Computed values

SiH2 on a Si(100)-(2×1) slab whose dimer atoms each carry one H, coverage 0.85 per nm², reacted: its Si on 2 Si, inserted into a surface bond, and in the surface 1 Si-Si bond opened / RPBE-D3//r2SCAN+rVV10 (remark: not checked against measurements; other products may be lower) / adsorption energy of the reacted state relative to the gas-phase molecule (negative if exothermic): -2.94 eV